Calculations on ordered AlP₀.₂₅As₀.₅Sb₀.₂₅ (space group Pm) ((010) biaxial strain, ε = -1.5%) with PBEsol yield a longest distance from P to its first shell of neighbours of 2.401 Å and a strain normal to the (010) plane of 1.114 %. Calculations on Sr₂HfPbO₆ (space group Fm-3m) with r2SCAN+rVV10 yield a lowest optical phonon at the zone centre (negative if imaginary) of -188.6 cm⁻¹.